Computed values

At the RPBE//rev-vdW-DF2 level, Mo(N(CH3)2)4 adsorbed on Mo(321) precovered with 10.8 O per nm² (1.67 nm² cell) (remark: the same calculation in rev-vdW-DF2 missed its lab check on clean surfaces; the layer rearranges into a higher form than its reference, and a lower one may exist) shows an adsorption energy (negative if bound) of 0.09 eV.
At the optB88-vdW//rev-vdW-DF2 level, Rh(EtCp)(chd) adsorbed on Rh(100) (chd: 1,3-cyclohexadiene) (remark: the same calculation in rev-vdW-DF2 missed its lab check) shows an adsorption energy (negative if bound) of -1.86 eV and a formation energy (against Rh(s), CH4(g) and H2(g)) of 11.86 eV.
According to optB88-vdW//rev-vdW-DF2, atomic I on Me-amd-precovered (3.1 nm⁻²) Ru(0001) (1.59 nm² cell, Me-amd: N,N'-dimethylacetamidinate) (remark: the same calculation in rev-vdW-DF2 missed its lab check on clean surfaces) has an adsorption energy (negative if bound) of -3.12 eV.
At the r2SCAN+rVV10//rev-vdW-DF2 level, Ni(CH2CHCH2)2 on Al-terminated NiAl(100) (remark: the same calculation in rev-vdW-DF2 missed its lab check) shows an adsorption energy (negative if bound) of -3.99 eV and a formation energy (against Ni(s), CH4(g) and H2(g)) of 4.08 eV.
According to optB88-vdW//rev-vdW-DF2, Ir(C2H4)2(acac) adsorbed on Ir(211) precovered with 7.7 O per nm² (1.82 nm² cell, acac: acetylacetonate) (remark: the same calculation in rev-vdW-DF2 missed its lab check on clean surfaces) has an adsorption energy (negative if bound) of -2.43 eV.